Computed values

We ran r2SCAN+rVV10 on F-43m ZnS(110) on Fd-3m La2Zr2O7(110) and found that its work of interfacial separation is 0.769 J m-2, its minimum distance across the interface d_min is 1.97 Å and its interfacial dipole is 1.63 eV.
When D88 Ti5Si3(10-10) with a Chevrel-phase Mo3Te4(01-12) overlayer is calculated with r2SCAN+rVV10, the work of interfacial separation is 2.20 J m-2, the minimum distance across the interface d_min is 2.53 Å and the work function difference (Mo3Te4 minus Ti5Si3) is 1.66 eV.
When a CuPd(110)/LaAlO3(11−20) stack is calculated with r2SCAN+rVV10 (remark: this method failed a lab check: a work of adhesion's change between two substrates), the work of separation (WoS) is 1.41 J m-2, the W_adh (upper limit 2 × metal surface energy) is 1.41 J m-2 and the Young's contact angle is 106 °.
We ran r2SCAN+rVV10 on cubic BaSnO3(100) with a rhombohedral KYS2(0001) overlayer, fit 3 and found that its work of interfacial separation is 0.705 J m-2, its minimum distance across the interface d_min is 2.70 Å and its interfacial dipole is -2.41 eV.
When orthorhombic CaSO4(100) with a tetragonal SnO2(110) overlayer is calculated with r2SCAN+rVV10, the work of interfacial separation is 0.462 J m-2, the minimum distance across the interface d_min is 2.31 Å and the interfacial dipole is 0.671 eV.
We ran r2SCAN+rVV10 on cubic Nb3Pt(111) with a hexagonal La(0001) overlayer and found that its work of interfacial separation is 3.28 J m-2, its minimum distance across the interface d_min is 2.88 Å and its work function difference (La minus Nb3Pt) is -0.529 eV.
When cubic CsPbCl3(100) with an orthorhombic SiS2(010) overlayer is calculated with r2SCAN+rVV10, the work of interfacial separation is 0.225 J m-2, the minimum distance across the interface d_min is 3.58 Å and the interfacial dipole is 0.188 eV.
When β-Zr2N2S(0001) with a fcc Pd(111) overlayer is calculated with r2SCAN+rVV10 (remark: this method failed a lab check: work of separation), the work of interfacial separation is 2.29 J m-2.